First-principles data

With HISS, we obtain for Fe substituting for Rh (11-fold site) in NbRh5Si (P4/mmm) (1 in 20) a density of states within about 0.4 eV of the Fermi energy of 0.362 states/eV per atom, a spin polarization near the Fermi level of -3.45 %, a cell spin magnetic moment of 1.526 μ_B and a largest local magnetic moment (spin contribution) of 3.450 μ_B.
With r2SCAN, we obtain for In2Zr4N (I4_1/amd) a density of states within about 0.4 eV of the Fermi energy of 0.573 states/eV per atom.
Calculations on the (100) facet of SnAu3Pd4 (I4/mmm) (film thickness 4.2 Å) with HSE12s yield a work function of 4.82 eV.
With PBEsol, we obtain for BiPdAs (P2_13) a ΔE_f of -0.26 eV per atom.
Calculations on In6N5As (P3m1) with r2SCAN yield a lattice parameter a of 3.642 Å and a unit cell dimension c of 18.13 Å.
Calculations on a Nb-on-Si substitution (site 2 of 2) in α-Si3N4 (substitution level 1/24) with r²SCAN+rVV10 (remark: doubtful: the cell isn't fully relaxed) yield a cell spin magnetic moment of 1 μ_B and a largest local magnetic moment (spin contribution) of 0.467 μ_B.
Calculations on a sheet of WMo4S4Se6 (Cm) (1 layer) with r²SCAN+D3(BJ) yield an average electron effective mass of 0.46 m0.
With BEEF-vdW, we obtain for La8P4S3 (C2/m) a mean atomic volume of 28.4 A^3/atom.
With r2SCAN, we obtain for ordered Si0.5Ge0.5 (Cm) a mean atomic volume of 21.3 A^3/atom.
Calculations on the (001) facet of AuRbBr4 (P2_1/c) (film thickness 8.7 Å) with sX-LDA yield an E_vac − E_CBM of 5.54 eV.
Calculations on ThNa2As2 (P-3m1) with MACE-MPA-0 (machine-learned potential) yield a modulus of rigidity (Hill average) of 24.98 GPa, a Hill Young's modulus E_H of 63.70 GPa, a C11 of 87.32 GPa, a C12 of 36.16 GPa, a C13 of 31.42 GPa and a C33 of 60.32 GPa.
With PBEsol, we obtain for CoFe5 (P2/m) a net magnetization of 2.23 Bohr magnetons per atom.
Calculations on BiSn4Au2Ni6Sb (P1) with r²SCAN+rVV10 (remark: doubtful: it includes the strain energy of another functional's geometry) yield a mixing energy relative to Ni3AuSn2Sb and Ni3AuSn2Bi in the Cm structure of 0.513 meV per atom.
With HSE06, we obtain for Y3RhSi3 (P-1) a density of states within about 0.4 eV of the Fermi energy of 0.433 states/eV per atom.
With PBEsol, we obtain for the (11-20) surface of Mg2Cd2S3Te (R3m) (6.3 Å film) a surface energy per unit area of 0.44 J/m2.
With PBEsol, we obtain for Al2TiTa (P4/mmm) a mean atomic volume of 16.1 A^3/atom.
With vdW-DF3-opt2, we obtain for the (100) facet of Pd3Mo (I4/mmm) (film thickness 3.8 Å) a work function of 5.30 eV.
Calculations on Ni4TiZrHfAs3P (Pm) with SevenNet-0 (machine-learned potential) yield a B_0 of 133 GPa.
With r²SCAN+SOC, we obtain for neutral Ta on the Ir site in IrTaHf2 (P4/mmm) (32-atom supercell, referenced to the pure elements) a formation energy E_f of 2.84 eV.
Calculations on the (101) facet of PdGd2BaO5 (P4/mbm) (film thickness 6.5 Å) with PBEsol yield an ionization energy of 3.95 eV.
With r²SCAN+D3(BJ)-ATM, we obtain for a Sb-on-Os substitution in OsRuTe4 (P2/m) (substitution level 1/4) a theoretical ε(lowest unoccupied) − ε(highest occupied) of 0.000 eV.
Calculations on a Ta-on-Nb substitution (8-fold site) in Nb5Se2 (I4/mmm) (substitution level 1/25) with HSE06+D3(BJ) yield a density of states within about 0.4 eV of the Fermi energy of 0.543 states/eV per atom.
Calculations on a neutral vacant Sn site (next to 6 Ag, 2 In and 4 Sn) in Sn2InAg7Au2 (Amm2) (36-atom supercell, referenced to the pure elements) with vdW-DF3-opt1 (remark: doubtful: it includes the strain energy of another functional's geometry) yield a formation energy E_f of -0.41 eV.
Calculations on Ga2ZnSeTe3 (P1) with PET-OMat-S (machine-learned potential) yield a B_0 of 30 GPa.